| Compound | Symmetry | Case | Theory | Optimal orientation-averaged p-type S²σ from a model fitted to full e-ph matrix elements [μW/(cm K²)] |
|---|---|---|---|---|
| Mo₂S₄Se₂W | P3m1 | carriers: holes | a model fitted to full electron-phonon transport (PBEsol, on bands fitted to HSE06's, with spin-orbit coupling) | 55 |